Computed values

crystal	theory	remark	minimum energy thermochemically required for the reaction at 0 K [eV]
dissociative electron capture by gaseous OsOCl4 to give OsOCl3 + Cl⁻	r2SCAN-D4//ωB97X-D3(BJ)	not checked against measurements	-1.08